DFT results

compound	case	method	remark	quadrupole coupling C_Q of ²H [MHz]	field-gradient asymmetry η
amorphous InGaZnO4 with a low mass density of 5.53 g cm⁻³	H atom (of a hydroxyl; nearest O at 0.972 and 2.37 Å; its O has In at 2.13 Å (which has 6 O), In at 2.13 Å (5 O)) at interstitial H (charge +1; as a hydroxyl; nearest metals In at 2.6 Å, In at 2.7 Å, Zn at 2.8 Å, Zn at 3.0 Å and In at 3.1 Å)	HSE06 on r2SCAN geometries	such values missed their lab check, which had only other elements; a learned potential made the glass	0.282	0.06